First-principles data

monoclinic K2TlInBr4 (space group P2/m)
functional: DFT (r2SCAN)
remark: doubtful
orientationally averaged effective hole mass (harmonic average): 1.536 m_e

CuAl2AsSe2 (space group I-4m2)
functional: TASK
orientationally averaged effective hole mass (harmonic average): 0.657 m_e

orthorhombic La2SeS3 (space group Imm2)
functional: MN12-L
orientationally averaged effective hole mass (harmonic average): 0.737 m_e

Zn6S3Se2Te (space group P31m)
functional: AM05+U
orientationally averaged effective hole mass (harmonic average): 0.339 m_e

trigonal PbCdSnS3 (space group P3m1)
functional: DFT (r2SCAN)
orientationally averaged effective hole mass (harmonic average): 0.455 m_e

hexagonal LiCaP (space group P63/mmc)
functional: TPSS
orientationally averaged effective hole mass (harmonic average): 0.274 m_e

tetragonal Bi3O4Br (space group P4/mmm)
functional: DFT (LDA)
orientationally averaged effective hole mass (harmonic average): 2.890 m_e

Sr5MgSe6 (space group C2/m)
functional: DFT (PBEsol)
orientationally averaged effective hole mass (harmonic average): 0.393 m_e
Voigt–Reuss–Hill shear modulus: 28.80 GPa
E_Hill: 71.77 GPa
highest zone-center phonon frequency of the computed cell: 187.0 1/cm
isotropic Poisson ratio (VRH): 0.246
longitudinal acoustic velocity (polycrystalline average): 4.314 km s⁻¹